Q: What does r²SCAN+rVV10 give for AuCN [P6mm]?
A: The crystal density is 7.62 g cm⁻³, the energy above the convex hull of competing phases is 396 meV/atom and the cohesive energy of the solid is 5.06 eV/atom.
Measurements on it find a density of 7.2 g/cm³ (hexagonal, 298 K).